First-principles data

hydrogen-covered AlN(000$\bar{1}$), reaction SiH2Cl2(g) + H* → SiH2Cl* + HCl(g) (exchange with a surface group; the molecule's Cl atom bonds to the surface group's H atom, and the rest of the molecule stays on the surface) at a surface N atom, H on three of every four top atoms, 1.00 nm² cell
functional: r²SCAN+rVV10
remark: charges from the smooth valence density
Bader charge Q$_B$ (reacting N, TS): -2.23 e
Bader charge Q$_B$ (reacting H, TS): 0.41 e
Bader charge Q$_B$ (reacting Si, TS): 2.78 e
Bader charge Q$_B$ (reacting Cl, TS): -0.61 e